DFT results

Task: estimate the r2SCAN on r2SCAN+rVV10 geometries result for an F atom (bonded to Si of the surface) of reacted SiF4 (split into F3Si (on O) and F (on Si)) on dried amorphous SiO2, with strained, exposed Si and 1.4 free OH per nm² (coverage 0.69 per nm²) (remark: one small patch, and a learned potential made the glass; the surface is metastable, as it has a lower form; other products may be lower).
Answer: Q_Bader of F (ground state) -0.83 e, Bader charge on F in the core-hole state, including the charge of the hole 0.01 e and Bader electron gain ΔN of the adsorbate in response to core ionization (overestimates the transferred charge) 0.16

Q: What does r2SCAN on r2SCAN+rVV10 geometries give for a surface F atom (bonded to Al; 0.1 Å below the adsorbate-free surface's top heavy atom) beside intact adsorbed TiCl4 on amorphous Al₂O₃ with a surface fluorine density of 7.2 nm⁻² (coverage = 0.90/nm2) (remark: one small patch, and a learned potential made the glass; the surface is metastable, as it has a lower form; partly dissociated, with a bond stretched by over 18%; a bond of the surface opens)?
A: The Q_Bader of F (ground state) is -0.84 e and the Bader charge on F in the core-hole state, including the charge of the hole is 0.03 e.